DFT results

We ran r²SCAN+rVV10 on free-standing rs-ZnO(110) (bulk space group Fm-3m, thickness of 10 cation layers) (double-sided adsorption, 5 H₂O per side per (2×2) cell of 51 Å²) (remark: not checked against measurements) and found that its energy relative to the bulk wurtzite (P63mc) phase and free H2O at 0 K is 74.7 meV per cation and its energy of the crystal that it was cut from relative to the bulk wurtzite (P63mc) phase is 148.0 meV per cation.